DFT results

r²SCAN gives Sc$_{3}$Pd$_{2}$Zn$_{3}$ [P-62m, hexagonal] a cell volume per atom of 18.0 Å³ per atom.

HSE06 gives the strontium trisulfide (100) surface [Aea2, orthorhombic] (film thickness 10.1 Å) a calculated energy gap of 2.09 eV.

HSE06 gives Rh on the Si site ($\mathrm{Rh_{Si}}$) in chalcopyrite cadmium silicon diarsenide [I-42d, tetragonal] (1 in every 8 substituted) a calculated gap between the highest occupied and lowest unoccupied levels of 0.000 eV.

SevenNet-l3i5 (machine-learned potential) gives the In$_{4}$AlP$_{2}$Sb$_{3}$ (010) surface [Cm, monoclinic] (film thickness 8.7 Å) a surface energy of 0.38 J/m^2.

PBEsol predicts that the LaAg$_{2}$Sn$_{2}$ (100) surface [I4/mmm, tetragonal] (film thickness 6.8 Å) has a calculated energy gap of 0.00 eV.

HSE06 predicts that neutral La on the Ca site ($\mathrm{La_{Ca}}$) in CaLa$_{4}$Te$_{5}$ [I4/mmm, tetragonal] (50-atom simulation cell) has a N(E) within ~0.4 eV of E$_{F}$ of 0.463 states/eV per atom.

LDA gives a neutral Hf vacancy ($\mathrm{V_{Hf}}$) in a sheet of Hf$_{2}$ZrTiTe$_{8}$ (36-atom simulation cell) a WF of 5.48 eV.

PBEsol gives a thin film exposing the (11-20) face of TiAuAl (thickness ~11 Å, Sn replacing the outermost Al atoms) a WF of 4.52 eV.

SCAN predicts that the CsNaZnS$_{2}$ (100) surface [C2/c, monoclinic] (film thickness 10.0 Å) has an electron affinity of 2.67 eV.

HSE06 gives the Sr$_{2}$GeNAs (010) surface [P2$_{1}$/m, monoclinic] (film thickness 7.9 Å) a VBM depth below vacuum of 3.09 eV.

BEEF-vdW gives Sc$_{2}$TiZnN [P4/mmm, tetragonal] a cell volume per atom of 16.0 Å³ per atom.

r²SCAN+rVV10 predicts that neutral W on the Co site ($\mathrm{W_{Co}}$) (next to 4 Al, 4 Co and 4 W) in TiWCo$_{3}$Al$_{3}$ [P-4m2, tetragonal] (vs. pure elements, 32 atoms/cell) (remark: doubtful: it includes the strain energy of another functional's geometry) has an energy of formation of 0.31 eV.

HSE06 gives Co on the Cu site ($\mathrm{Co_{Cu}}$) (site 2 of 2) in Cu$_{2}$NiSnO$_{4}$ [P2/m, monoclinic] (Co doping level: 25%) a calculated widest band gap in the vicinity of the Fermi level of 0.825 eV, a calculated gap between the highest occupied and lowest unoccupied levels of 0.825 eV, a net spin magnetic moment per cell of 6 Bohr magnetons and a highest spin moment of any atom of 2.017 Bohr magnetons.

r²SCAN gives a neutral Ta vacancy in Ti2Ta2Co [I4/mmm] (25-atom cell, from the pure elements) (remark: doubtful) an energy of formation of 2.05 eV.

BEEF-vdW gives Sr$_{2}$Ag$_{4}$TeS$_{3}$ [Amm2, orthorhombic] a formation energy of -0.79 eV/atom.

SOGGA gives neutral Ga on the Mn site ($\mathrm{Ga_{Mn}}$) in MnFeGa$_{2}$ [P4/mmm, tetragonal] (32-atom simulation cell) a N(E) within ~0.4 eV of E$_{F}$ of 0.732 states/eV per atom, a spin polarization around the Fermi energy of -41.37 %, a net spin magnetic moment per cell of 33.1 Bohr magnetons and a highest spin moment of any atom of 2.963 Bohr magnetons.

vdW-DF-C09 gives α-arsenic(III) telluride a calculated energy gap of 0.43 eV. In the lab, it shows a band gap of 1.0 eV (monoclinic, 0 K).

HSE06 predicts that the YH$_{2}$Cl (11-20) surface [P6/mmm, hexagonal] (film thickness 11.4 Å) has a VBM depth below vacuum of 5.35 eV.

r²SCAN gives the MnFe$_{3}$PtPd (110) surface [Pmm2, orthorhombic] (film thickness 4.3 Å) a total magnetic moment per atom of 2.38 μ_B/atom.

r²SCAN+SOC gives Pb on the Sn site ($\mathrm{Pb_{Sn}}$) in Co2Si-type Pd$_{2}$Sn (1 in every 8 substituted) (remark: doubtful: it includes the strain energy of another functional's geometry) a substitutional energy of 0.89 eV.

PBEsol gives the Ti$_{5}$GaSb$_{2}$ (101) surface [I4/mcm, tetragonal] (film thickness 9.2 Å) a surface energy of 1.77 J/m^2.

optB86b-vdW predicts that a neutral O interstitial defect ($\mathrm{O_{i}}$) in MoPt$_{2}$ [Cmcm, orthorhombic] (36-atom supercell, Pt-rich conditions) (remark: doubtful: it includes the strain energy of another functional's geometry) has an energy of formation of 1.25 eV.

r²SCAN gives a (100) film of VW (about 8 Å thick) (remark: doubtful) a WF of 3.64 eV.

r²SCAN-L gives neutral Al on the Ca site ($\mathrm{Al_{Ca}}$) in CaAgAl$_{6}$ [P4/mmm, tetragonal] (vs. pure elements, 32 atoms/cell) (remark: doubtful: it includes the strain energy of another functional's geometry) an energy of formation of 2.78 eV.